First-principles data

Task: estimate the MACE-MPA-0 (machine-learned potential) result for CdHgTe2 (space group Cm).
Answer: volume 36.9 Å³ per atom

Task: estimate the PBE+D3(BJ) result for Al4B4N4As3P (space group P-6m2, #187).
Answer: highest zone-centre vibration of the computed cell 1004 cm⁻¹ and energy of mixing from AlBNAs and AlBNP in the P-6m2 structure -3.383 meV/atom

Task: estimate the r2SCAN result for the (010) surface of MgSi (space group P-1) (5.8 Å film).
Answer: density of states within about 0.2 eV of the Fermi level 0.287 states/eV per atom

Q: What does HSE06 give for the neutral sulfur vacancy in ordered WS0.5Se1.5 (space group P3m1, #156) (periodic cell with 24 atoms)?
A: The computed widest gap near the Fermi level is 0.891 eV and the computed gap between filled and empty levels is 0.891 eV.